formula & system & method & remark & result \\
\hline
amorphous InGaZnO4 of low density (5.53 g/cm³) & Zn atom (bonded to 4 O; 2.66 Å from the defect) at interstitial H (charge +1; as a hydroxyl; nearest metals In at 2.5 Å, Zn at 2.6 Å, In at 2.6 Å, Zn at 2.7 Å and Ga at 2.9 Å) & r2SCAN & such values missed their lab check; a learned potential made the glass; includes a lasting rearrangement of the glass & ⁶⁷Zn quadrupolar coupling constant C_Q -36.4 MHz; electric-field-gradient (EFG) asymmetry η 0.61 \\
amorphous In-Ga-Zn-O (In:Ga:Zn = 3:1:1) & Zn atom (bonded to 5 O; 2.28 Å from the defect) at interstitial H (charge -1; as a hydroxyl; nearest metals Zn at 2.3 Å, Zn at 2.4 Å, Ga at 2.5 Å, Ga at 2.6 Å and In at 2.6 Å) & LAK on r²SCAN geometries & such values missed their lab check; a learned potential made the glass; it may ionize in a larger cell; metals trap two of the electrons, and in HSE06 such forms are almost never as stable as charge +1 & ⁶⁷Zn quadrupolar coupling constant C_Q -14.1 MHz \\
amorphous gallium zinc oxide with an atomic Ga:Zn ratio of 1:2 & Zn atom (with a share of the trapped electrons; neighbours O at 1.96 and 2.01 Å; nearest metal Zn at 2.45 Å; 1.54 Å from the defect) at an O vacancy holding one H (charge -1; as H on metal; the missing O was bonded to 1 Ga and 3 Zn; nearest metals Zn at 1.5 Å, Zn at 1.6 Å, Zn at 1.8 Å, Zn at 2.0 Å and Zn at 3.3 Å) & HSE06 on r²SCAN geometries & such values missed their lab check; a learned potential made the glass; metals trap two of the electrons, and in HSE06 such forms are almost never as stable as charge +1 & ⁶⁷Zn quadrupolar coupling constant C_Q 44.8 MHz; electric-field-gradient (EFG) asymmetry η 0.30 \\
amorphous In-Ga-Zn oxide (In:Ga:Zn = 4:2:3) & Zn atom (bonded to 4 O; 3.49 Å from the defect) at an O vacancy (charge 0; the missing O was bonded to 2 In and 2 Ga; nearest metals Ga at 1.5 Å, Ga at 1.9 Å, In at 2.4 Å, In at 2.5 Å and Zn at 3.5 Å) & LAK on r²SCAN geometries & such values missed their lab check; a learned potential made the glass; it may ionize in a larger cell & ⁶⁷Zn quadrupolar coupling constant C_Q -22.5 MHz \\
amorphous Ga-Zn oxide (Ga:Zn = 1:5) & Zn atom (bonded to 3 O; to 4 O without the defect; 1.63 Å from the defect) at an O vacancy holding one H (charge -1; as H on metal; the missing O was bonded to 4 Zn; nearest metals Zn at 1.4 Å, Zn at 1.6 Å, Zn at 1.8 Å, Zn at 2.2 Å and Zn at 3.6 Å) & LAK on r²SCAN geometries & such values missed their lab check; a learned potential made the glass; metals trap two of the electrons, and in HSE06 such forms are almost never as stable as charge +1 & ⁶⁷Zn quadrupolar coupling constant C_Q -11.1 MHz \\
amorphous In-Ga-Zn-O (In:Ga:Zn = 5:1:3) & Zn atom (bonded to 4 O; 3.35 Å from the defect) at interstitial H (charge -1; as a hydroxyl; nearest metals Ga at 2.4 Å, In at 2.4 Å, In at 2.7 Å, Ga at 2.9 Å and In at 2.9 Å) & HSE06 on r²SCAN geometries & such values missed their lab check; a learned potential made the glass; the structure isn't a minimum in HSE06; metals trap two of the electrons, and in HSE06 such forms are almost never as stable as charge +1; includes a lasting rearrangement of the glass & ⁶⁷Zn quadrupolar coupling constant C_Q 12.9 MHz \\
amorphous In-Ga-Zn-O (In:Ga:Zn = 1:3:2) & Zn atom (bonded to 4 O at 1.84 to 2.12 Å), quenched, defect-free, sample ID 7 & LAK on r²SCAN geometries & such values missed their lab check; a learned potential made the glass & ⁶⁷Zn quadrupolar coupling constant C_Q -34.1 MHz \\
amorphous In-Ga-Zn-O (In:Ga:Zn = 1:3:6) & Zn atom (bonded to 5 O; to 6 O without the defect; 3.47 Å from the defect) at an O vacancy holding one H (charge +1; as H on metal; the missing O was bonded to 2 In, 1 Ga and 1 Zn; nearest metals In at 1.8 Å, Zn at 2.2 Å, Ga at 2.2 Å, In at 2.5 Å and Zn at 3.4 Å) & HSE06 on r²SCAN geometries & such values missed their lab check; a learned potential made the glass; includes a lasting rearrangement of the glass & ⁶⁷Zn quadrupolar coupling constant C_Q -22.6 MHz \\
amorphous In-Ga-Zn oxide (In:Ga:Zn = 3:1:2) & Zn atom (bonded to 4 O at 1.91 to 2.06 Å), defect-free, quenched sample 2 & r²SCAN with semicore states & such values missed their lab check; a learned potential made the glass & ⁶⁷Zn quadrupolar coupling constant C_Q 26.2 MHz \\
amorphous In-Ga-Zn-O (In:Ga:Zn = 1:1:4) & Zn atom (bonded to 4 O at 1.95 to 1.99 Å), quenched, defect-free, sample ID 2 & HSE06 on r²SCAN geometries & such values missed their lab check; a learned potential made the glass; the sign means little, as η is near 1 & ⁶⁷Zn quadrupolar coupling constant C_Q 10.4 MHz \\
amorphous In-Ga-Zn-O (In:Ga:Zn = 1:1:2) & Zn atom (bonded to 4 O at 1.88 to 2.07 Å), quenched, defect-free, sample ID 3 & LAK on r²SCAN geometries & such values missed their lab check; a learned potential made the glass & ⁶⁷Zn quadrupolar coupling constant C_Q -26.1 MHz \\
amorphous indium zinc oxide with an atomic In:Zn ratio of 1:2 & Zn atom (bonded to 3 O and 1 H; to 4 O without the defect; 1.69 Å from the defect) at an O vacancy holding one H (charge -1; as H on metal; the missing O was bonded to 1 In and 3 Zn; nearest metals In at 1.9 Å, Zn at 1.9 Å, Zn at 2.3 Å, Zn at 2.4 Å and Zn at 3.6 Å) & HSE06 on r²SCAN geometries & such values missed their lab check; a learned potential made the glass; it may ionize in a larger cell; metals trap two of the electrons, and in HSE06 such forms are almost never as stable as charge +1 & ⁶⁷Zn quadrupolar coupling constant C_Q 11.2 MHz \\
amorphous In-Ga-Zn-O (In:Ga:Zn = 2:2:1) & Zn atom (bonded to 5 O at 1.96 to 2.23 Å), quenched, defect-free, sample ID 3 & r2SCAN & such values missed their lab check; a learned potential made the glass & ⁶⁷Zn quadrupolar coupling constant C_Q -13.6 MHz; electric-field-gradient (EFG) asymmetry η 0.84 \\
amorphous In-Ga-Zn oxide (In:Ga:Zn = 2:3:1) & Zn atom (bonded to 4 O; 3.73 Å from the defect) at interstitial H (charge -1; as a hydroxyl; nearest metals Ga at 2.3 Å, Ga at 2.4 Å, Ga at 2.5 Å, In at 2.5 Å and In at 2.8 Å) & LAK on r²SCAN geometries & such values missed their lab check; a learned potential made the glass; it may ionize in a larger cell; metals trap two of the electrons, and in HSE06 such forms are almost never as stable as charge +1 & ⁶⁷Zn quadrupolar coupling constant C_Q -23.8 MHz \\
amorphous indium zinc oxide with an atomic In:Zn ratio of 1:5 & Zn atom (bonded to 4 O; 3.83 Å from the defect) at interstitial H (charge -1; as H on metal; nearest metals Zn at 1.6 Å, Zn at 1.7 Å, Zn at 2.7 Å, Zn at 2.7 Å and Zn at 2.8 Å) & LAK on r²SCAN geometries & such values missed their lab check; a learned potential made the glass; usually not the lowest form at this charge & ⁶⁷Zn quadrupolar coupling constant C_Q 19.7 MHz \\
amorphous In-Ga-Zn oxide (In:Ga:Zn = 2:1:2) & Zn atom (bonded to 4 O; 2.99 Å from the defect) at an O vacancy holding one H (charge -1; as H on metal; the missing O was bonded to 2 In and 2 Zn; nearest metals In at 2.2 Å, In at 2.2 Å, Zn at 2.5 Å, Zn at 2.9 Å and Zn at 3.0 Å) & r2SCAN & such values missed their lab check; a learned potential made the glass; it may ionize in a larger cell; metals trap two of the electrons, and in HSE06 such forms are almost never as stable as charge +1; includes a lasting rearrangement of the glass & ⁶⁷Zn quadrupolar coupling constant C_Q 25.3 MHz; electric-field-gradient (EFG) asymmetry η 0.34 \\
amorphous indium zinc oxide with an atomic In:Zn ratio of 1:3 & Zn atom (bonded to 4 O; 3.00 Å from the defect) at interstitial H (charge -1; as H on metal; nearest metals Zn at 1.6 Å, Zn at 1.9 Å, In at 2.7 Å, Zn at 2.9 Å and Zn at 2.9 Å) & HSE06 on r²SCAN geometries & such values missed their lab check; a learned potential made the glass; usually not the lowest form at this charge; includes a lasting rearrangement of the glass & ⁶⁷Zn quadrupolar coupling constant C_Q -14.3 MHz \\
amorphous indium zinc oxide with an atomic In:Zn ratio of 1:1 & Zn atom (bonded to 5 O at 2.04 to 2.15 Å), quenched, defect-free, sample ID 3 & r²SCAN with semicore states & such values missed their lab check; a learned potential made the glass & ⁶⁷Zn quadrupolar coupling constant C_Q 16.0 MHz \\
amorphous indium zinc oxide with an atomic In:Zn ratio of 2:1 & Zn atom (bonded to 5 O; to 4 O without the defect; 2.86 Å from the defect) at interstitial H (charge -1; as a hydroxyl; nearest metals Zn at 2.6 Å, In at 2.7 Å, In at 2.8 Å, Zn at 2.9 Å and In at 3.1 Å) & LAK on r²SCAN geometries & such values missed their lab check; a learned potential made the glass; it may ionize in a larger cell; metals trap two of the electrons, and in HSE06 such forms are almost never as stable as charge +1 & ⁶⁷Zn quadrupolar coupling constant C_Q 15.7 MHz \\
amorphous gallium zinc oxide with an atomic Ga:Zn ratio of 1:1 & Zn atom (bonded to 4 O; 3.32 Å from the defect) at an O vacancy holding one H (charge -1; as H on metal; the missing O was bonded to 2 Ga and 1 Zn; nearest metals Ga at 1.9 Å, Zn at 1.9 Å, Ga at 2.4 Å, Zn at 3.2 Å and Ga at 3.3 Å) & LAK on r²SCAN geometries & such values missed their lab check; a learned potential made the glass; metals trap two of the electrons, and in HSE06 such forms are almost never as stable as charge +1 & ⁶⁷Zn quadrupolar coupling constant C_Q -26.4 MHz \\
amorphous In-Ga-Zn-O (In:Ga:Zn = 5:1:6) & Zn atom (neighbours O at 1.95, 2.03, 2.03 and 2.06 Å; nearest metal In at 2.97 Å; 3.75 Å from the defect) at an O vacancy (charge +2; the missing O was bonded to 4 In; nearest metals In at 1.8 Å, In at 2.2 Å, In at 2.2 Å, In at 2.8 Å and In at 3.6 Å) & LAK on r²SCAN geometries & such values missed their lab check; a learned potential made the glass; includes a lasting rearrangement of the glass & ⁶⁷Zn quadrupolar coupling constant C_Q -15.8 MHz; electric-field-gradient (EFG) asymmetry η 0.84 \\
amorphous In-Ga-Zn oxide (In:Ga:Zn = 2:1:1) & Zn atom (bonded to 4 O at 1.92 to 2.14 Å), defect-free, quenched sample 4 & r²SCAN with semicore states & such values missed their lab check; a learned potential made the glass & ⁶⁷Zn quadrupolar coupling constant C_Q 22.0 MHz \\